According to revPBE, BaSrTi2O6 (P4/mmm) (at 3 GPa) has a theoretical energy band gap of 1.85 eV. When Ba0.5Sr0.5TiO3 (alloy, Pm-3m) is measured, the optical gap is 3.05 eV (film, spin-coated at 5500 rpm on Si(100), annealed 850 C, reflectance Tauc plot). At the DFT (PBEsol) level, the tin silicide Sn7Si (Cm) (-0.75% biaxial strain in the (001) plane) shows an electronic density of states near the Fermi level (within about 0.2 eV) of 0.076 states/eV per atom, an energy relative to the unstrained structure of 0.952 meV atom⁻¹ and an average in-plane stress (tensile positive) of -0.625 GPa. At the rev-vdW-DF2 level, GaB5N3P3 (P-6m2) shows a mass per unit volume of 2.708 g cm⁻³, a mean NN distance of 1.752 Å, an a-axis length of 3.033 Å, a unit-cell edge length c of 19.92 Å and an average distance from the Ga site to its 3 nearest neighbors of 1.751 Å. According to HSE06 hybrid DFT, GeTiO4 (F-43m) has a theoretical energy band gap of 5.98 eV. At the HSE06@PBE level, Mo4S7Se (Cm) (+1.5% uniaxial strain along [010]) shows a theoretical energy band gap of 1.28 eV. According to DFT (PBE), Zn2STe (P3m1) (at 0.5 GPa) has an atomic volume of 24.5 A^3/atom. At the GW (G0W0 from PBE) level, delafossite AgAlO2 (R-3m) shows a theoretical direct gap Eg,dir of 4.107 eV. According to HSE06@PBE, ZnSiO3 (Ibam) has a theoretical energy band gap of 5.40 eV.